Si (space group Fd-3m), positive (interstitial-type) Frank partial with an Mg interstitial, Burgers vector 1/3⟨111⟩, line along ⟨110⟩, fault plane (111), core structure: 5/7 ring, with every atom fourfold, one defect per 15.4 Å of line | DFT-r2SCAN (remark: this method missed its lab check) | binding energy to the dislocation (positive = attractive) for a mid-gap Fermi level, charge state 0 at the core and +2 in the bulk 0.86 eV | binding energy to the dislocation in charge state +2 (positive = attractive) 0.75 eV | binding energy to the dislocation in charge state +1 (positive = attractive) 0.92 eV
isomerization of the cyclic adsorbate cyclo[CCCH(O)CHCHCH]* to ring-opened CHCHCHCCCHO* on Ru(10-11) | harmonic transition-state theory on RPBE//rev-vdW-DF2 | log10 of the forward rate constant in s⁻¹ at 200 °C 6.0 | log10 of the forward rate constant in s⁻¹ at 300 °C 7.4 | log10 of the forward rate constant in s⁻¹ at 400 °C 8.3 | log10 k_r (s⁻¹) for the reverse reaction at 300 °C -1.3
Hf5Si3 (space group P63/mcm), r2SCAN structure | LAK + Boltzmann transport with a constant relaxation time (remark: the same calculation in r2SCAN missed its lab check on Hall coefficients for a constant mean free path; the mean Hall coefficient's sign depends on the scattering that is assumed) | low-field Hall coefficient R_0 for H ∥ a at T = 295 K -0.886 ×10⁻¹⁰ m³/C | ordinary Hall coefficient R_0 in the low-field limit (T = 295 K, H ∥ c, negative for electrons) 6.21 ×10⁻¹⁰ m³/C | ordinary Hall coefficient R_0 in the weak-field limit at 295 K, averaged over directions (negative for electron-like carriers) 1.48 ×10⁻¹⁰ m³/C
InGaZnO4 in the amorphous phase, O atom (bonded to 1 In and 3 Ga; to 1 In and 2 Ga without the defect; 3.44 Å from the defect) at an O vacancy holding one H (charge -1; as H on metal; the missing O was bonded to 1 In, 1 Ga and 2 Zn; nearest metals Ga at 2.0 Å, In at 2.1 Å, Zn at 2.3 Å, Zn at 2.4 Å and In at 3.6 Å) | LAK on r²SCAN geometries (remark: such values missed their lab check; a learned potential made the glass; it may ionize in a larger cell; metals trap two of the electrons, and in HSE06 such forms are almost never as stable as charge +1) | ¹⁷O quadrupolar coupling constant C_Q -2.05 MHz
SnO2 (P42/mnm) with Nb on 3.12% of the Sn sites (8.6×10²⁰ cm⁻³), periodic array of neutral dopants, at the undoped r2SCAN lattice, site symmetry mmm | DFT-r2SCAN (remark: not checked against measurements) | average Nb nearest-neighbor distance 2.025 angstrom | shortest nearest-neighbour bond length at the niobium atom 2.016 angstrom | maximum nearest-neighbour distance of Nb 2.029 angstrom | distance of Nb from the ideal lattice position 0.00 angstrom | total magnetization per dopant atom 0.54 Bohr magnetons | avg. NN bond length of the replaced host atom (undoped) 2.064 angstrom
amorphous SiO2 with 4.1×10¹⁴ OH/cm², reaction O-H* + Hf(OiPr)4 → O-Hf(OiPr)3* + iPrOH (Hf(OiPr)4 = tetraisopropoxohafnium) at a full inhibitor layer of (dimethylamino)trimethylsilane (bound by SiMe3(NMe2) + H* → SiC3H9* + C2H7N; 2.8 per nm²), less one molecule per cell,, 1.45 nm² cell, gas at 10 Pa | transition-state theory on rev-vdW-DF2//r²SCAN+rVV10 (remark: not checked against measurements; crowded by its periodic images; from a constrained structure, not a true saddle; one patch of a glass that a learned potential made; the slab has a lower form; with estimated vibrations) | Arrhenius activation energy of the reaction from the adsorbed state at 250 °C 0.22 eV | log10 of the forward rate constant from the adsorbed state (s⁻¹) at 250 °C 8.7
Si2N2O glass, reaction Si-O + NH3 → Si-NH2 + H-O of one molecule with one Si-O bond, lowest found in a search over such bonds | PBE0-D3(BJ) on r²SCAN+rVV10 geometries (remark: the same calculation in r2SCAN+rVV10 missed its lab check on reaction energies; a learned potential made the glass; the attacked bond doesn't fully break) | reaction energy ΔE referenced to the isolated molecule and the bare glass, negative if favorable -0.40 eV
HfO2(001) (monoclinic phase, bare surface), etch step *HfF3 + HF(g) → *HfF3-F + H (on 1 OH) (HF splitting its H-F bond; once the site has reacted with 3 HF), 1.06 nm² cell | rev-vdW-DF2//r²SCAN+rVV10 (remark: not checked against measurements; the surface is metastable, as it has a lower form) | E_ads before reaction (negative = bound) -0.61 eV | reaction energy relative to the separated reactants -1.19 eV